Computed values

Cu2Mg in Fd-3m was studied in revPBE+D3, where its G (polycrystalline average) equals 50.7 GPa, its Young's modulus (isotropic average) equals 132 GPa, its ν_iso equals 0.306, its C11 equals 165 GPa, its C12 equals 88.2 GPa and its C13 equals 88.2 GPa. In experiments on it, the shear modulus is 36 GPa (Voigt average from measured stiffnesses), the C11 is 125 GPa and the C12 is 71.7 GPa.